Simulation summary

Crystal, Symmetry, Case, Functional, Remark, Result
epsilon1-Cu₃Ge, -, "r2SCAN-relaxed structure, a < c < b", r2SCAN, -, G/A (ballistic) across (111) 0.794 ×10¹⁵ S/m²
hexagonal CaIn₂ intermetallic, #194, r²SCAN geometry, PBEsol, -, G/A (ballistic) across (0001) 0.0929 ×10¹⁵ S/m²; G/A (ballistic) across (10-10) 0.157 ×10¹⁵ S/m²; G/A (ballistic) across (11-20) 0.159 ×10¹⁵ S/m²; G/A (ballistic) across (10-11) 0.147 ×10¹⁵ S/m²
tetragonal Zr₄CuP (zirconium copper phosphide), #124, r²SCAN geometry, LAK, -, G/A (ballistic) across (001) 0.506 ×10¹⁵ S/m²; G/A (ballistic) across (100) 0.354 ×10¹⁵ S/m²; G/A (ballistic) across (110) 0.364 ×10¹⁵ S/m²; G/A (ballistic) across (101) 0.471 ×10¹⁵ S/m²; G/A (ballistic) across (111) 0.454 ×10¹⁵ S/m²
cubic Y₃GaC (yttrium gallium carbide), #221, r²SCAN geometry, LAK, "its Fermi surface is small, so slight doping could change this greatly", G/A (ballistic) across (001) 0.0331 ×10¹⁵ S/m²; G/A (ballistic) across (110) 0.0303 ×10¹⁵ S/m²; G/A (ballistic) across (111) 0.0307 ×10¹⁵ S/m²
orthorhombic NbPtSi (niobium platinum silicide), #62, "at the r2SCAN equilibrium geometry, lattice constants ordered b < a < c", r2SCAN + SOC, -, G/A (ballistic) across (111) 0.331 ×10¹⁵ S/m²
orthorhombic Lu₂Ni₂Al intermetallic, #71, "r²SCAN geometry, a < b < c setting", r2SCAN, -, G/A (ballistic) across (111) 0.600 ×10¹⁵ S/m²
CaPtIn2, Cmcm, "r2SCAN structure, axes a < c < b", r2SCAN, -, G/A (ballistic) across (001) 0.560 ×10¹⁵ S/m²; G/A (ballistic) across (100) 0.497 ×10¹⁵ S/m²; G/A (ballistic) across (010) 0.360 ×10¹⁵ S/m²; G/A (ballistic) across (110) 0.482 ×10¹⁵ S/m²; G/A (ballistic) across (101) 0.504 ×10¹⁵ S/m²; G/A (ballistic) across (011) 0.522 ×10¹⁵ S/m²
Heusler Cu₂ZrAl, #225, r²SCAN geometry, HSE06, -, G/A (ballistic) across (001) 0.559 ×10¹⁵ S/m²; G/A (ballistic) across (110) 0.599 ×10¹⁵ S/m²; G/A (ballistic) across (111) 0.635 ×10¹⁵ S/m²
Ni5Ga3, Cmmm, with the a axis shorter than b, TASK, not checked against measurements, G/A (ballistic) across (111) 0.586 ×10¹⁵ S/m²; average Sharvin conductance per unit area over all plane orientations 0.583 ×10¹⁵ S/m²
cubic Sr, #229, r²SCAN geometry, LAK, -, G/A (ballistic) across (001) 0.326 ×10¹⁵ S/m²; G/A (ballistic) across (110) 0.310 ×10¹⁵ S/m²; G/A (ballistic) across (111) 0.308 ×10¹⁵ S/m²
Chevrel-phase NaMo₆Se₈, -, r²SCAN geometry, LAK, -, G/A (ballistic) across (0001) 0.130 ×10¹⁵ S/m²; G/A (ballistic) across (10-10) 0.169 ×10¹⁵ S/m²; G/A (ballistic) across (11-20) 0.164 ×10¹⁵ S/m²; G/A (ballistic) across (10-11) 0.146 ×10¹⁵ S/m²
Nb7Ru6B8, P6/m, r2SCAN structure, PBEsol, -, G/A (ballistic) across (0001) 0.491 ×10¹⁵ S/m²; G/A (ballistic) across (10-10) 0.227 ×10¹⁵ S/m²; G/A (ballistic) across (11-20) 0.225 ×10¹⁵ S/m²; G/A (ballistic) across (10-11) 0.469 ×10¹⁵ S/m²
AgO, P42/mmc, r2SCAN structure, PBEsol, -, G/A (ballistic) across (001) 0.522 ×10¹⁵ S/m²; G/A (ballistic) across (100) 0.356 ×10¹⁵ S/m²; G/A (ballistic) across (110) 0.370 ×10¹⁵ S/m²; G/A (ballistic) across (101) 0.435 ×10¹⁵ S/m²; G/A (ballistic) across (111) 0.416 ×10¹⁵ S/m²
L12 ScPd3, Pm-3m, -, TASK, not checked against measurements, G/A (ballistic) across (001) 0.525 ×10¹⁵ S/m²; G/A (ballistic) across (110) 0.562 ×10¹⁵ S/m²; G/A (ballistic) across (111) 0.591 ×10¹⁵ S/m²; average Sharvin conductance per unit area over all plane orientations 0.562 ×10¹⁵ S/m²
Zr2Si, I4/mcm, -, TASK, not checked against measurements, G/A (ballistic) across (001) 0.534 ×10¹⁵ S/m²; G/A (ballistic) across (100) 0.286 ×10¹⁵ S/m²; G/A (ballistic) across (110) 0.282 ×10¹⁵ S/m²; G/A (ballistic) across (101) 0.463 ×10¹⁵ S/m²; G/A (ballistic) across (111) 0.422 ×10¹⁵ S/m²; average Sharvin conductance per unit area over all plane orientations 0.387 ×10¹⁵ S/m²
orthorhombic MgAlSi (magnesium aluminum silicide), #62, -, TASK, not checked against measurements, G/A (ballistic) across (111) 0.532 ×10¹⁵ S/m²; average Sharvin conductance per unit area over all plane orientations 0.476 ×10¹⁵ S/m²
CrB-type CaSi, -, "geometry optimized at the r²SCAN level, axis convention c < a < b", HSE06, -, G/A (ballistic) across (001) 0.278 ×10¹⁵ S/m²; G/A (ballistic) across (100) 0.222 ×10¹⁵ S/m²; G/A (ballistic) across (010) 0.155 ×10¹⁵ S/m²; G/A (ballistic) across (110) 0.221 ×10¹⁵ S/m²; G/A (ballistic) across (101) 0.262 ×10¹⁵ S/m²; G/A (ballistic) across (011) 0.267 ×10¹⁵ S/m²
orthorhombic Zr₃NiO (zirconium nickel oxide), #63, "r2SCAN-relaxed structure, a < c < b", PBEsol, -, G/A (ballistic) across (001) 0.410 ×10¹⁵ S/m²; G/A (ballistic) across (100) 0.550 ×10¹⁵ S/m²; G/A (ballistic) across (010) 0.402 ×10¹⁵ S/m²; G/A (ballistic) across (110) 0.535 ×10¹⁵ S/m²; G/A (ballistic) across (101) 0.556 ×10¹⁵ S/m²; G/A (ballistic) across (011) 0.444 ×10¹⁵ S/m²
CaSn, Cmcm, "r2SCAN structure, axes c < a < b", LAK, -, G/A (ballistic) across (111) 0.259 ×10¹⁵ S/m²
ZrNi2Al5, I4/mmm, -, PBEsol, not checked against measurements, G/A (ballistic) across (001) 0.302 ×10¹⁵ S/m²; G/A (ballistic) across (100) 0.511 ×10¹⁵ S/m²; G/A (ballistic) across (110) 0.520 ×10¹⁵ S/m²; G/A (ballistic) across (101) 0.498 ×10¹⁵ S/m²; G/A (ballistic) across (111) 0.513 ×10¹⁵ S/m²; average Sharvin conductance per unit area over all plane orientations 0.448 ×10¹⁵ S/m²
orthorhombic TaNiTe₂ (tantalum nickel telluride), #53, "r²SCAN geometry, cell setting with c < b < a", PBEsol, "without dispersion, so weakly bound layers or chains may lie too far apart", G/A (ballistic) across (111) 0.242 ×10¹⁵ S/m²
CaCu2P2, I4/mmm, r2SCAN structure, PBEsol, -, G/A (ballistic) across (001) 0.373 ×10¹⁵ S/m²; G/A (ballistic) across (100) 0.293 ×10¹⁵ S/m²; G/A (ballistic) across (110) 0.294 ×10¹⁵ S/m²; G/A (ballistic) across (101) 0.306 ×10¹⁵ S/m²; G/A (ballistic) across (111) 0.303 ×10¹⁵ S/m²
orthorhombic Y₂Ir₃Si₅ (yttrium iridium silicide), #72, "geometry optimized at the r²SCAN level, axis convention c < a < b", r2SCAN + SOC, -, G/A (ballistic) across (001) 0.212 ×10¹⁵ S/m²; G/A (ballistic) across (100) 0.197 ×10¹⁵ S/m²; G/A (ballistic) across (010) 0.190 ×10¹⁵ S/m²; G/A (ballistic) across (110) 0.203 ×10¹⁵ S/m²; G/A (ballistic) across (101) 0.209 ×10¹⁵ S/m²; G/A (ballistic) across (011) 0.213 ×10¹⁵ S/m²
orthorhombic Rh₂Si (rhodium silicide), #62, -, HSE06, "not checked against measurements; this method has a lower state, which isn't used", G/A (ballistic) across (111) 0.456 ×10¹⁵ S/m²; average Sharvin conductance per unit area over all plane orientations 0.467 ×10¹⁵ S/m²